A surface O atom (bonded to H and Si, and to Al of the adsorbate; donating an H bond to O; 0.1 Å below the adsorbate-free surface's top heavy atom) beside the adsorbed product of the step O-AlMe(OiPr)* + NH3 → O-Al(NH2)(OiPr)* + CH4 (earlier: AlMe2(OiPr) monomer binds at O-H and loses Me as CH4) on (101) surface of α-cristobalite SiO2 with a single-silanol density of 4.9 nm⁻² (surface coverage 0.61 nm⁻²) was studied in r2SCAN ΔSCF on r2SCAN+rVV10 geometries (remark: its lab check passed, but had no case like this; the product may have lower forms), where its O 1s core-level binding energy (CLBE, from the surface's pre-adsorption vacuum level, aligned to one measured peak) equals 539.99 eV, its oxygen 1s core-electron binding energy shift (ΔCEBE) from the same level in the substrate equals 2.02 eV, its initial-state contribution to the O 1s core-level shift relative to the substrate peak equals 1.76 eV and its O 1s XPS shift due to final-state effects, measured from the substrate's own peak equals 0.26 eV.